- Sc4PdAu3 (Pmmm, no. 47): DFT (r2SCAN) spectral width of the hyperbolic regime 0.00 eV, average interband ε₂ between 800 and 2500 nm 14
- K2PmSmS4 (P2/m, no. 10): r²SCAN+rVV10 (remark: 4f levels left out) energy above the ground-state hull 0.0 meV per atom, crystal density 3.88 g/cm3
- CuMgIn4S8 (R3m, no. 160): DFT (r2SCAN) volume per atom 21.6 Å^3/atom
- La6CoRh2Pt (R3, no. 146): DFT (r2SCAN) La 5d partial density of states at the Fermi level per eV per La atom 0.73, La 4f partial density of states at the Fermi level per eV per La atom 0.080, Co 3d partial density of states at the Fermi level per eV per Co atom 0.36, Rh 4d partial density of states at the Fermi level per eV per Rh atom 0.17, Pt 5d partial density of states at the Fermi level per eV per Pt atom 0.10
- Ag6Ge2O7 (P21): DFT (r2SCAN) electron effective mass m* 0.49 m_0
- Sr2Fe3Sb(PO4)6 (R3, no. 146): r²SCAN+U incompressibility 58 GPa
- CdFe2I8 (C2/m, no. 12): r²SCAN+U+rVV10 magnetization M 0.00 μB per atom
- PbInCrF6 (P-31c, no. 163): r²SCAN+U unsigned on-site spin magnetic moment (Cr, w/ SOC) 2.42 μ_B, net μ_spin (SOC) 3.00 μB per formula unit